- OH-terminated α-cristobalite SiO2(101) with 4.9 OH nm⁻² as single silanols, reaction O-H* + SiH3Cl → O-SiH3* + HCl (first ligand exchange), A_cell = 1.63 nm²: RPBE//r2SCAN+rVV10 (remark: r2SCAN+rVV10 missed its lab check on barriers) E(TS) − E(adsorbed reactants) 0.99 eV, relative energy of the TS (separated reactants = 0) 1.06 eV, reverse activation barrier Ea,r with respect to the adsorbed products 0.85 eV, maximum rise in energy from any state to a later one on the full reaction and desorption profile 1.06 eV
- (2×1)-reconstructed Ge(100) surface with each dimer atom capped by a single Br, etch step (*Ge)2(*GeBr)GeBr + HCl(g) → (*Ge)2GeBrCl + *GeHBr (HCl breaking the Ge-Ge dimer bond), A_cell = 1.28 nm²: HSE06-D3(BJ)//r2SCAN+rVV10 with a ωB97M-V cluster correction (remark: r2SCAN+rVV10 missed its lab check on barriers) E(TS) − E(adsorbed reactants) 2.14 eV, relative TS energy (separated reactants = 0) 1.98 eV, activation energy of the reverse reaction 1.51 eV
- (2×1)-reconstructed Si(100) surface with each dimer atom capped by a single H, etch step (*Si)2(*SiH)Si• + Cl2(g) → (*Si)2(*SiH)SiCl + Cl(g) (the dangling bond taking Cl from Cl2), A_cell = 1.18 nm²: r2SCAN+rVV10 (remark: this method missed its lab check on barriers; semilocal DFT tends to lower or remove radicals' barriers) E(TS) − E(adsorbed reactants) 0.11 eV